DFT results

DFT (r2SCAN) gives Zr2NiPdCu2Ga2 (space group P-4m2) a volume of 15.0 Å³/atom.